- K3ReO2(CN)4 (P-1): r²SCAN ⟨V_Bader⟩(K) 21.2 Å^3, ⟨V_Bader⟩(Re) 11.6 Å^3, ⟨V_Bader⟩(C) 12.3 Å^3, ⟨V_Bader⟩(O) 17.6 Å^3, ⟨V_Bader⟩(N) 24.5 Å^3
- La2CdPtO6 (P2_1/c): r²SCAN ⟨V_Bader⟩(La) 18.0 Å^3, ⟨V_Bader⟩(Cd) 13.4 Å^3, ⟨V_Bader⟩(Pt) 12.4 Å^3, ⟨V_Bader⟩(O) 12.5 Å^3